Q: What does r2SCAN+rVV10 give for 2H-WSeS (P63mc)?
A: The atomic volume is 19.3 Å³ per atom.